First-principles data

Hf2Pd2Au (space group Cmcm) by r2SCAN meta-GGA => dip position in the reflection spectrum 450 nm, dip reflectance 36 %
TbNi9In2 (space group P4/mbm) by r2SCAN meta-GGA => heat of formation -0.2 eV atom⁻¹
Ag2NiPO4 (space group Pmn2_1) by r²SCAN+U => N_4d(E_F) of Ag in states/(eV·Ag atom) 0.029, N_3d(E_F) of Ni in states/(eV·Ni atom) 0.027, N_3p(E_F) of P in states/(eV·P atom) 0.004, N_2p(E_F) of O in states/(eV·O atom) 0.029
Rb2NpZrO6 (space group Fm-3m) by HSE06 hybrid DFT => theoretical minimum direct energy gap 3.59 eV